| Formula | Space group | Method | Remark | Linear electrooptic coefficient r33 (electronic only) [pm/V] | Linear electrooptic coefficient r51 (electronic only) [pm/V] | Linear electrooptic coefficient r13 (electronic only) [pm/V] | Linear electrooptic coefficient r22 (electronic only) [pm/V] |
|---|---|---|---|---|---|---|---|
| AlSrGeH | P3m1, trigonal | r2SCAN | signs depend on the cell's orientation | -8.19 | -1.13 | -0.88 | -0.50 |